Simulation summary

Crystal & System & Theory & Remark & Initial-state Zn 1s core-level binding energy shift relative to the Zn average in the defect-free film [eV] & Zn 1s binding energy shift without final-state effects, relative to the same atom in the absence of the defect [eV] \\
\hline
amorphous InGaZnO4 (cooled at 3 K/ps) & Zn atom (bonded to 4 O; 3.08 Å from the defect) at an O vacancy holding one H (charge +1; as H on metal; the missing O was bonded to 1 Ga and 3 Zn; nearest metals Ga at 1.8 Å, Zn at 1.9 Å, Zn at 2.9 Å, Zn at 3.1 Å and Ga at 3.3 Å) & r2SCAN meta-GGA & not checked against measurements; a learned potential made the glass; includes a lasting rearrangement of the glass; without the cell's charged background, about 0.2 eV higher per unit of positive charge; with the core hole its sign may differ & 0.27 & 0.19 \\